Computed values

formula; space group; system; experiment; functional; remark; ΔH_f [eV/atom]
tetragonal ordered Mg₀.₈Cd₀.₂O; I4/m; -; -; MACE-MPA-0 (machine-learned potential); -; -2.44
orthorhombic As1 In1 P1 Sb1; Pmm2; -; -; r2SCAN; doubtful: it relaxed to a cell whose proportions differ from the given one's by over 8%; -0.03
Na2Hf3Cl8; R-3m; -; -; SevenNet-0 (machine-learned potential); -; -1.51
trigonal As1 Bi2 Cl1 Lu2; P3m1; -; -; MACE-MPA-0 (machine-learned potential); doubtful: it includes the strain energy of another functional's geometry; -0.67
hexagonal B2 N1 P1; P6̄m2; -; -; rev-vdW-DF2; -; 0.11
tetragonal Br4 Pb1 Sr1; P4/nmm; -; -; LAK; doubtful: it includes the strain energy of another functional's geometry; -1.74
Ir4GeSi; R-3m; -; -; PBEsol; -; -0.22
K2PbPBr; Cmmm; -; -; SCAN; -; -0.71
Ga3Al2Sb4As; R3m; -; -; LDA; -; -0.19
tetragonal O6 Pb1 Sr1 Ti2; I4̄2m; -; -; r2SCAN; doubtful: it includes the strain energy of another functional's geometry; -3.03
Eu2CrMnSb4; Imm2; -; -; PBE; doubtful; -0.51
Y2Au2MgSn; P3m1; -; -; r2SCAN; doubtful: it includes the strain energy of another functional's geometry; -0.76
monoclinic O7 Sc1 Si2 Y1; C2/c; C2 configuration, 33% heteroatomic pairs; -; SCAN; doubtful: it includes the strain energy of another functional's geometry; -3.54
rhombohedral Mg1 O1 Se1; R3; -; -; PBE+D3(BJ); -; -1.43
monoclinic H1 K1 O4 S1; P2₁/c; -; H1 K1 O4 S1 (Pbca): formation enthalpy -1160.6 kJ/mol (298.15 K); PBEsol; -; -1.67
PdNi3Si8; Cmmm; -; -; PBEsol; -; -0.39
monoclinic Al2 Cu1 Pt1; P2/m; -; -; r2SCAN; doubtful: it includes the strain energy of another functional's geometry; -0.51
orthorhombic Li1 Na5 S6; Amm2; -; -; r2SCAN; -; -1.02
rhombohedral Sb1 Sn1 Sr1; R3; -; -; TPSS; doubtful: it includes the strain energy of another functional's geometry; -0.48
hexagonal Nb1 Se8 Sn3; P6̄m2; -; -; r2SCAN; doubtful: it includes the strain energy of another functional's geometry; -0.29
monoclinic ordered Zr₀.₂₅Ti₀.₇₅Si₀.₅Ge₀.₅; Pm; -; -; PBEsol; -; -0.80
antiperovskite Mn₃GaC; Pm3̄m; -; -; PW91; doubtful: it includes the strain energy of another functional's geometry; -0.12
monoclinic ordered W₀.₅Mo₀.₅S₀.₇₅Te₁.₂₅; Pm; -; -; r2SCAN; doubtful: it includes the strain energy of another functional's geometry; -0.43
orthorhombic In1 Na1 S2; Pna2₁; -; -; PBE; doubtful: it includes the strain energy of another functional's geometry; -0.87